First-principles data

Mo1 O4 Pb1 [P2₁/c]
functional: r²SCAN
magnetization M: 0.00 μB per atom

Be1 Ge1 Os1 [P3₁12]
functional: r²SCAN
magnetization M: 0.00 μB per atom

B1 Cu2 F7 [P1̄]
functional: r2SCAN+U+rVV10
magnetization M: 0.00 μB per atom

Ir1 P1 S1 [Pca2₁]
functional: r²SCAN
magnetization M: 0.00 μB per atom

Tl2Si2O5 [Fm-3m]
functional: HSE06
magnetization M: 0.00 μB per atom

Co1 Fe4 Rh1 [P3m1]
functional: r²SCAN
magnetization M: 2.36 μB per atom

Ge4 O4 Se5 Si1 Te1 [C2]
functional: r²SCAN
magnetization M: 0.00 μB per atom

Cd3 S4 Zn1 [Pmn2₁]
functional: r2SCAN+rVV10
magnetization M: 0.00 μB per atom

Nb1 O10 V3 [I4/mmm]
functional: r2SCAN+rVV10
magnetization M: 0.00 μB per atom

InPa3N6 [Cmc21]
functional: r2SCANh
magnetization M: 0.00 μB per atom

La3 Sb4 Te4 Y1 [Pm]
functional: r2SCAN+rVV10
magnetization M: 0.00 μB per atom

Cl1 I1 Sn1 [Pnma]
functional: rev-vdW-DF2
magnetization M: 0.00 μB per atom

Al1 B12 Mg3 Ti2 [P6mm]
functional: r²SCAN
magnetization M: 0.00 μB per atom

Fe1 Pd3 [I4/mmm]
functional: r²SCAN
magnetization M: 1.04 μB per atom
observed: Fe1 Pd3 (phase not stated): saturation moment per atom = 1.09 μB (atomically ordered, extrapolated to 0 K and infinite field, magnetic induction)

In2 Mg1 O6 Sn1 [R3]
functional: HSE06
magnetization M: 0.00 μB per atom

I2 Pd2 Se1 [P4₁2₁2]
functional: r²SCAN
magnetization M: 0.00 μB per atom